HSE06 ΔSCF on r2SCAN geometries run on baddeleyite-type HfO₂, Ba_Hf-Sn_Hf pair, charge -2, atom: Sn with 6 O at 1.95 to 2.17 Å, part of the defect (remark: such values missed their lab check, which had only other elements) finished: ΔEB(Sn 3d) relative to Sn_Hf (q = 0) = -0.51 eV
HSE06 run on α-quartz SiO₂, N_O-S_O pair, ground-state structure at each charge state q (remark: the supercell may bias an open shell's anisotropy; its two charges lie on unlike sites or axes; not checked against measurements) finished: defect level E(0/-1) − Ev, hydrostatic strain with ΔV/V₀ = -1.5% = 3.701 eV, defect level E(0/-1) − Ev, hydrostatic strain with ΔV/V₀ = +1.5% = 3.672 eV, ε(0/-1) − E_VBM at -2% biaxial (001) strain = 3.712 eV, ε(0/-1) − E_VBM at +2% biaxial (001) strain = 3.645 eV, ε(0/-1) − E_VBM for the lowest-energy orientation under [100] uniaxial stress at -1% strain = 3.687 eV, ε(0/-1) − E_VBM for the lowest-energy orientation under [100] uniaxial stress at +1% strain = 3.662 eV